DFT results

Task: estimate the r2SCAN result for CsTiO₆I [P312] ((0001) in-plane biaxial strain of -3%).
Answer: a-axis length 5.030 angstrom, c lattice constant 6.908 angstrom, theoretical density 4.429 g/cm3, mean NN distance 2.011 angstrom, minimum first-shell coordination distance d_min of Ti 1.947 angstrom and longest Ti–neighbour distance in the first coordination sphere 1.947 angstrom

Q: What does HSE06 give for MgNbIrNi [F-43m]?
A: The average DOS within approximately ±0.2 eV of the Fermi level is 0.544 states/eV per atom and the avg. Fermi velocity vF is 4.557 10⁵ m/s.

Task: estimate the HSEsol result for K₂ThBr₆ [P-31m] (-2% [11-20] uniaxial strain).
Answer: computed band gap Eg 5.54 eV

Task: estimate the PBEsol result for wurtzite zinc telluride (+3% [0001] uniaxial strain).
Answer: E_strain 6.064 meV/atom and uniaxial stress (+ tensile, − compressive) 2.568 GPa